First-principles data

Q: What does ωB97M-V//r²SCAN+rVV10 with a CCSD(T) cluster correction give for the etch step (*O)Si(CH3)3 + HF(g) → *OH + SiF(CH3)3(g) (HF breaking the last Si-O back bond) on TMS-capped α-cristobalite SiO$_2$(101) (2.4 OTMS/nm², 2.4 OH/nm²) (surface unit cell of 1.63 nm²) (remark: not checked against measurements)?
A: The E$_{ads}$ before reaction (negative = bound) is -0.49 eV, the reaction energy from the separated reactants to the separated products is -0.19 eV, the energy of the adsorbed product state with respect to the separated reactants is -0.79 eV and the E$_{des}$(product) is 0.60 eV.

Task: estimate the r²SCAN ΔSCF on HSE06 geometries result for the mean line of the regular Si atoms inside the amorphous SiO2 on the channel's lower face in a stack of La-doped HfO2/SiO2 on Si(001) (remark: one small model of the interface; the frozen core made Si's shifts 12% too large in test molecules; includes this model's interface dipole).
Answer: Si 2p CLS vs. mean BE inside the Si 3.74 eV

Q: What does ωB97M-V//ωB97X-D3(BJ) give for gaseous PO2I (name: iododioxophosphorus) (remark: not checked against measurements)?
A: The vertical ionization energy is 10.92 eV, the first adiabatic ionization energy is 10.65 eV, the vertical electron affinity is 1.01 eV, the EA (adiabatic) is 2.37 eV and the anion vertical detachment energy is 3.44 eV.

Q: What does HSE06-D3(BJ)//r²SCAN+rVV10 give for the ligand transfer O* + SOCl2 → O-SOCl* + Cl*, which hands Cl to a top Mg atom (originally bonded to 5 O) on bare MgO(100) surface (surface unit cell of 1.41 nm²) (remark: not checked against measurements)?
A: The E$_{ads}$ before reaction (negative = bound) is -2.11 eV and the reaction energy relative to the separated reactants, at the most favorable site found is -1.76 eV.

Q: What does PBE0-D3(BJ)//ωB97X-D3(BJ) give for gaseous TaI (name: tantalum monoiodide) (remark: not checked against measurements; includes a large, rough spin-orbit shift; a ground state's spin is unsure)?
A: The EA (adiabatic) is 1.57 eV.

Q: What does r2SCAN meta-GGA give for Gd-substituted wurtzite GaN (16.7% cation-site substitution) (uniform switching path through layered-hexagonal, (0001) film, ε$_{biax}$ = +1%, one quasirandom Ga$_{40}$Gd$_8$N$_{48}$ cell) (remark: the same calculation in r2SCAN+rVV10 missed its lab check; real films switch at far lower fields)?
A: The E$_c$ (intrinsic, max. path slope, forward) is 34.6 MV/cm and the intrinsic E$_c$ from the steepest slope of the path (backward) is 34.7 MV/cm.

Task: estimate the ωB97M-V//ωB97X-D3(BJ) result for the gas-phase dissociation SeH(NH2)⁺ → SeH + NH2⁺ (remark: not checked against measurements).
Answer: dissociation energy D_0 5.05 eV

Task: estimate the BEEF-vdW on rescaled rev-vdW-DF2 geometries result for O in place of one N atom 4.3 Å below the TiN(100) surface (remark: the same calculation in rev-vdW-DF2 missed its lab check on pure metals; run without spin, though it may be magnetic).
Answer: substitution energy (O taken from gaseous H2O minus H2, N returned to gaseous NH3 minus 3/2 H2) -0.12 eV

Q: What does PBE0-D3(BJ)//ωB97X-D3(BJ) give for the gas-phase dissociative ionization e⁻ + GeCl3(OEt) → GeCl2(OEt) + Cl⁺ + 2 e⁻ (remark: not checked against measurements)?
A: The thermochemical onset at 0 K is 16.79 eV.

Q: What does HSE06 + transition-state theory with a kT/h prefactor give for a threefold-coordinated Ge atom bonded to three Si atoms near the interface of strain-relaxed Si$_{0.75}$Ge$_{0.25}$(001) with SiO$_2$ (0.5 Å into the Si0.75Ge0.25 from interface 2, total charge +1, reaction: Ge-H + H in a bond of the channel → bare Ge + H2) (remark: one path at one site in one model; the reactants have a lower arrangement; this method missed its lab check)?
A: The log10 k$_f$ (k$_f$ in s⁻¹, ZPE-corrected) at 125 °C is 2.4 and the log10 k$_f$ (k$_f$ in s⁻¹, ZPE-corrected) at 400 °C is 6.9.

Q: What does HISS + one-dimensional multiphonon theory with HSE06 coupling give for a pair made of H at an interstitial site and a substitutional C dopant in germanium (Ge) (total magnetization (μB): 1 for q = 0, 0 for q = -1, metastable minimum for q = -1) (remark: such values missed their lab check badly, and real capture can be far faster)?
A: The direct NMP electron capture cross section, 300 K, charge state 0 is 4.7e-14 cm².

Q: What does DFT (PBEsol) give for silicon-doped Hf$_{0.5}$Zr$_{0.5}$O$_2$ in the polar Pca2_1 phase, Si on 9.38% of cation sites (stress-free, one Zr$_{15}$Hf$_{14}$Si$_3$O$_{64}$ SQS, monodomain, 1 = long axis, 3 = polarization direction with fluorite as the nonpolar reference) (remark: not checked against measurements; functionals disagree widely)?
A: The d$_{33,f}$ with in-plane substrate clamping, along c is -12.16 pm/V.

Q: What does RPBE//rev-vdW-DF2 give for SiH2I adsorbed on Si-terminated tetragonal MoSi2(112) precovered with 16.9 Si per nm² (1.24 nm² cell) (remark: the same calculation in rev-vdW-DF2 missed its lab check on clean surfaces; the surface itself rearranges; the layer rearranges into a lower form than its reference; the layer has a lower arrangement that the search missed)?
A: The formation energy E$_f$ with respect to gaseous SiH$_4$, HI and H$_2$ is -1.16 eV and the adsorption energy difference from the bare surface (positive if weaker) is -0.04 eV.

Task: estimate the r2SCAN meta-GGA result for a pair made of H at an interstitial site and an Al-site vacancy in aluminium nitride (AlN) (charge -2, Cs symmetry, atom: the defect's H, with 1 N as neighbours).
Answer: single-atom spring constant k$_{max}$ along the stiffest direction with all other atoms clamped 36.1 eV/Å², self-force constant along the middle principal axis with the rest of the lattice frozen 3.48 eV/Å², smallest eigenvalue of the on-site force-constant matrix with all other atoms held fixed 3.26 eV/Å² and E$_{ZP}$(H) − E$_{ZP}$(D) in the harmonic approximation 89 meV

Task: estimate the HSE06 (relaxed in HSE06) result for H_i in a-In-Ga-Zn-O (In:Ga:Zn = 5:1:3) (structure 4, 168 atoms per cell, E$_F$ = E$_C$, μ = ½E(H$_2$)) (remark: a learned potential made the glass; the activation energy is too high, to judge by measurements).
Answer: sum of the lowest formation energy and the long-range migration barrier, charge +1 0.13 eV

Task: estimate the rev-vdW-DF2 result for the reaction Co(tmeda)Cl* → CoCl* + tmeda* on Co/Si-terminated CoSi(100) precovered with 15.4 Si per nm² (1.56 nm² cell, tmeda: tetramethylethylenediamine) (remark: the saddle has no imaginary mode on a rigid slab; the surface itself rearranges; the layer is metastable; a lower path, on which other bonds change too, may exist; DFT didn't follow the whole path; the saddle is mainly another motion than the bond's breaking).
Answer: d(Co–N) at the transition state for the bond being cleaved 3.32 Å, net Bader charge of the adsorbate at the transition state -0.95 e and ZPVE correction to the forward barrier height -0.08 eV